At the r2SCANh level, monoclinic Sc$_{2}$GeTe$_{4}$ (space group C2/m, No. 12) shows a theoretical band gap of 0.89 eV.
At the r2SCAN+rVV10 level, monoclinic V$_{3}$O$_{7}$(OH) (space group P2$_{1}$/m, No. 11) shows a theoretical band gap of 2.23 eV.
According to r2SCAN+U, CaMn2O4 (space group Pbcn) has a theoretical band gap of 2.24 eV.
At the DD-r2SCANH with spin-orbit coupling level, Na2InAlTe4 (space group I-4) shows a theoretical band gap of 2.92 eV.
According to HSEsol, tetragonal magnesium indium tin arsenide MgIn$_{2}$SnAs$_{4}$ (space group I$\bar{4}$2m, No. 121) has a theoretical band gap of 0.89 eV.
According to G0W0 with spin-orbit coupling, cubic ordered Mg$_{0.25}$Cd$_{0.75}$S (space group P$\bar{4}$3m, No. 215) has a theoretical band gap of 3.10 eV.
According to HSE06, tetragonal NdSeF (space group P4/nmm, No. 129) (remark: 4f levels left out) has a theoretical band gap of 1.75 eV.
At the HSE06 level, β-BaZrF$_{6}$ shows a theoretical band gap of 8.64 eV.
According to HSE06, rhombohedral MgSn(BO$_{3}$)$_{2}$ (space group R$\bar{3}$, No. 148) has a theoretical band gap of 5.84 eV.
According to r2SCAN, FeIn3 (space group P42/mnm) has a theoretical band gap of 0.00 eV.
At the GW (G₀W₀@r2SCAN) level, tetragonal rubidium sodium titanium oxide Rb$_{2}$Na$_{2}$TiO$_{4}$ (space group I$\bar{4}$2m, No. 121) (start: r²SCAN) shows a theoretical band gap of 5.55 eV.
At the an optimally tuned hybrid with spin-orbit coupling level, stannite-type CuZn$_{2}$InS$_{4}$ shows a theoretical band gap of 2.35 eV.
At the HSE06 level, SrSbO2Cl (space group Cmcm) shows a theoretical band gap of 4.25 eV.
According to DD-r2SCANH with spin-orbit coupling, cubic intermetallic ZrPtSn (space group F$\bar{4}$3m, No. 216) has a theoretical band gap of 1.23 eV.
According to r2SCANh, monoclinic Li$_{4}$Sr$_{3}$Ge$_{2}$N$_{6}$ (space group C2/m, No. 12) has a theoretical band gap of 3.42 eV.
At the HSE06 level, monoclinic Sr$_{2}$P$_{2}$Se$_{6}$ (space group P2$_{1}$/c, No. 14) shows a theoretical band gap of 3.18 eV.
At the r2SCAN level, Zn2Al2S5 (space group P21) shows a theoretical band gap of 3.71 eV.
According to r2SCAN, orthorhombic Li$_{2}$SiSe$_{3}$ (space group Cmc2$_{1}$, No. 36) has a theoretical band gap of 2.73 eV.
According to HSE06, trigonal Sn$_{2}$As$_{2}$Te$_{5}$ (space group P$\bar{3}$m1, No. 164) has a theoretical band gap of 0.29 eV.
According to HSE06, Tl3PrS3 (space group P21/m, monoclinic) (remark: 4f levels left out) has a theoretical band gap of 2.05 eV.
According to HSE06, tetragonal lithium zinc gallium sulfide LiZn$_{2}$GaS$_{4}$ (space group I$\bar{4}$2m, No. 121) has a theoretical band gap of 3.74 eV.
According to r2SCAN+rVV10, AuSbSe (space group Pca21) has a theoretical band gap of 0.40 eV.
According to r2SCAN, Co4GaGe3 (space group R3) has a theoretical band gap of 0.00 eV.
According to r2SCAN+rVV10, orthorhombic SiS$_{2}$ (space group Ibam, No. 72) has a theoretical band gap of 3.09 eV.